First-principles data

Mg₂CdZn₃O₆ (space group Cm, #8), -1.5% axial strain in the [001] direction; DFT (r2SCAN); wavenumber of the lowest-lying optical phonon at the Brillouin zone centre (negative if imaginary): 62.16 cm^-1; average electronic part of the relative permittivity: 3.876; orientationally averaged refractive index in the long-wavelength limit: 1.969
Mg₂BeZnTe₄ (space group R3m, #160); MACE-MPA-0 (machine-learned potential); wavenumber of the lowest-lying optical phonon at the Brillouin zone centre (negative if imaginary): 32.36 cm^-1
BaPbTi₂O₆ (space group Amm2, #38), lattice fixed to that of BaPbSn₂O₆; DFT (PBEsol); wavenumber of the lowest-lying optical phonon at the Brillouin zone centre (negative if imaginary): -197.2 cm^-1
Ta5VN3 (space group Cm); MACE-MPA-0 (machine-learned potential); wavenumber of the lowest-lying optical phonon at the Brillouin zone centre (negative if imaginary): 91.92 cm^-1
CsGeI₂Br (space group Pmmm, #47), ε_biax = -1% in the (001) plane; DFT (PBEsol); wavenumber of the lowest-lying optical phonon at the Brillouin zone centre (negative if imaginary): -30.21 cm^-1
WMo₂ (space group Fmmm, #69), ε_biax = -0.75% in the (001) plane; EAM (force field); wavenumber of the lowest-lying optical phonon at the Brillouin zone centre (negative if imaginary): 122.2 cm^-1
MoAg (space group Cmmm, #65), +2.4% axial strain in the [100] direction; DFT (PBEsol); wavenumber of the lowest-lying optical phonon at the Brillouin zone centre (negative if imaginary): 97.32 cm^-1
wurtzite AlN (space group P63mc), +1.6% uniaxial strain along [0001], other dimensions held; PET-OMat-S (machine-learned potential); wavenumber of the lowest-lying optical phonon at the Brillouin zone centre (negative if imaginary): 234.8 cm^-1
ZrWC₂ (space group P6̄m2, #187); DFT (PBEsol); wavenumber of the lowest-lying optical phonon at the Brillouin zone centre (negative if imaginary): 140.0 cm^-1
ThPd2Si2 (space group I4/mmm), +0.8% biaxial strain in the (001) plane; DFT (PBEsol); wavenumber of the lowest-lying optical phonon at the Brillouin zone centre (negative if imaginary): 95.66 cm^-1
Cd₂AsBr (space group P3m1, #156), +1% (0001) biaxial strain, out-of-plane dimension fixed; MACE-MPA-0+D3(BJ) (machine-learned potential); wavenumber of the lowest-lying optical phonon at the Brillouin zone centre (negative if imaginary): 26.68 cm^-1
ordered Al₁.₅Ga₀.₅O₃ (space group Cm, #8), ε_biax = -4.5% in the (010) plane; DFT (PBEsol); wavenumber of the lowest-lying optical phonon at the Brillouin zone centre (negative if imaginary): 154.3 cm^-1